First-principles data

Formula & System & Method & Remark & Segregation energy from an interstitial site in bulk HfO2 (negative if bound) (most stable site) [eV] \\
\hline
interstitial H at the (101) twin boundary in monoclinic HfO2 & charge +1, one solute atom per 0.82 nm² & DD-PBE0 & not checked against measurements; no finite-size charge correction & -0.17 \\